First-principles data

- RbPbI3 (R-3c): GGA-PBEsol (remark: doubtful: the result may have an error that comes from the set-up or the analysis) CBM effective mass 0.27 m_e
- Ca2Zr3O8 (C2/m): GGA-PBEsol CBM effective mass 1.04 m_e
- CuRbGe$_2$ (P4$_2$/mmc): rSCAN CBM effective mass 0.20 m_e
- CaGeSeO6 (P312): GGA-PBEsol CBM effective mass 0.56 m_e
- NbGaO$_4$ (Pnc2): AM05 (remark: doubtful) CBM effective mass 1.45 m_e
- ZrBi$_2$Au$_2$O$_4$Se$_2$ (I4/mmm): rev-vdW-DF2 (remark: doubtful: two programs disagree under rev-vdW-DF2) CBM effective mass 0.16 m_e
- SbNSe (P21/c), +2% biaxial strain in the (001) plane: optB88-vdW CBM effective mass 0.64 m_e
- Y$_2$SSe$_2$ (C2/m): rSCAN (remark: doubtful) CBM effective mass 0.43 m_e
- C$_{22}$H$_{12}$S$_2$ (P1): LDA CBM effective mass 1.85 m_e
- MgCd2HgS4 (I-42m), +1.6% uniaxial strain along [100], other dimensions held: revTPSS CBM effective mass 0.16 m_e
- GaAlSb2 (Cm): LAK CBM effective mass 0.13 m_e
- rosiaite (PbSb$_2$O$_6$): LDA CBM effective mass 0.40 m_e
- H$_3$PO$_4$ (Cm), P = 1 GPa: LDA (remark: doubtful: it relaxed to a cell whose proportions differ from the given one's by over 8%) CBM effective mass 0.48 m_e
- ZrSi$_5$N$_8$ (F$\bar{4}$3m), in the GeSi$_5$N$_8$ lattice: GLLB-SC CBM effective mass 0.56 m_e
- Hg$_2$Pb$_2$SeTe$_3$ (Cm): r²SCAN (remark: doubtful: the gap is so narrow that the bands may be inverted) CBM effective mass 0.14 m_e
- BaSrHfS4 (Cmmm): LDA (remark: doubtful) CBM effective mass 0.24 m_e
- Cd4STe3 (P-43m): LDA CBM effective mass 0.05 m_e
- C$_{14}$H$_9$I (Pnma), P = 6 GPa: vdW-DF2 (remark: doubtful: the result may have an error that comes from the set-up or the analysis) CBM effective mass 1.00 m_e
- SnRb$_2$Br$_2$I$_2$ (I4/mmm): AM05 CBM effective mass 0.18 m_e
- SnCd$_4$O$_5$ (I4): r²SCAN CBM effective mass 0.74 m_e
- NiLaBaSbO$_6$ (Cm): SOGGA11 (remark: doubtful) CBM effective mass 1.79 m_e
- CF-type Al$_2$CaO$_4$: HSE CBM effective mass 0.81 m_e
- C$_4$H$_5$N$_3$O$_2$ (P1), +2% [010] uniaxial strain, lateral dimensions fixed: LDA (remark: doubtful) CBM effective mass 2.95 m_e
- Rb2SBr4 (I4/mmm), +1.5% shear strain between [100] and [001]: HSE CBM effective mass 0.70 m_e